First-principles data

NaMgAuF6 (P312)
functional: vdW-DF-C09
formation energy: -2.27 eV/atom

Ru4NiRh3P4 (P-43m)
functional: DFT-HSE06
formation energy: -0.70 eV/atom

Mg3Hf5ZrN3 (Cm)
functional: PET-OMAD-S (machine-learned potential)
formation energy: -0.97 eV/atom

cubic Mn2RuSn (F-43m)
functional: DFT-r2SCAN
formation energy: -0.13 eV/atom

SnPbSe4O12 (P-1)
functional: MACE-MPA-0 (machine-learned potential)
formation energy: -1.09 eV/atom

BaN6 (Fddd)
functional: DFT (LDA)
formation energy: -0.46 eV/atom
expt.: BaN6 (P21/m): formation enthalpy = -5.3 kcal/mol

NiPt2 (I4/mmm)
functional: PET-OMat-S (machine-learned potential)
formation energy: -0.08 eV/atom

Ti2Nb3N5 (P-6m2)
functional: DFT-r2SCAN
remark: doubtful
formation energy: -1.45 eV/atom

SiC (P-4m2)
functional: DFT-HSE06
remark: doubtful: it includes the strain energy of another functional's geometry
formation energy: 0.62 eV/atom
expt.: SiC (cubic, beta, F-43m): formation enthalpy = -0.338 eV/atom (298.15 K)

Ag2In2SeS3 (C2)
functional: DFT-HSE06
formation energy: -0.55 eV/atom

Zr2PdIn (P4/mmm)
functional: DFT-HSE06
remark: doubtful: it includes the strain energy of another functional's geometry
formation energy: -0.53 eV/atom

La2TaVO8 (I-4m2)
functional: SCAN
remark: doubtful: it includes the strain energy of another functional's geometry
formation energy: -3.41 eV/atom

YPt2B2C (I4/mmm)
functional: DFT (LDA)
remark: doubtful: it includes the strain energy of another functional's geometry
formation energy: -0.65 eV/atom

Ca2WS5 (C2)
functional: DFT (LDA)
remark: doubtful: it includes the strain energy of another functional's geometry
formation energy: -1.25 eV/atom

HfSi2C3 (P3m1)
functional: MS0
formation energy: -0.05 eV/atom

CdMg2S2Se (Cmc2_1)
functional: DFT-r2SCAN
formation energy: -1.34 eV/atom

Sn2SSe2Te (P3m1)
functional: rVV10
formation energy: -0.26 eV/atom

Ga2TeS2 (I4_1md)
functional: r²SCAN+D3(BJ)
remark: doubtful: it includes the strain energy of another functional's geometry
formation energy: -0.74 eV/atom

CaYCdAg (F-43m)
functional: DFT-PBEsol
formation energy: -0.32 eV/atom

Ru2RhNi (P2/m)
functional: DFT-r2SCAN
formation energy: 0.16 eV/atom

Zn3HgS4 (P-43m)
functional: DFT-HSE06
formation energy: -0.78 eV/atom

Pt3S2Se4 (P3m1)
functional: DFT (LDA)
remark: doubtful: it includes the strain energy of another functional's geometry
formation energy: -0.38 eV/atom

TaNb2N (Cmmm)
functional: DFT-r2SCAN
formation energy: -0.65 eV/atom

MgZn3STe2Se (Pmm2)
functional: PET-OMAD-S (machine-learned potential)
formation energy: -0.64 eV/atom